| Crystal | Space group | Theory | Cell length a [Å] | Cell parameter along the b axis [Å] | Unit-cell parameter c [Å] | β (conventional cell) [deg] |
|---|---|---|---|---|---|---|
| Cd2Hg2STe3 | Cm | r2SCAN meta-GGA | 14.99 | 4.537 | 7.842 | 100.3 |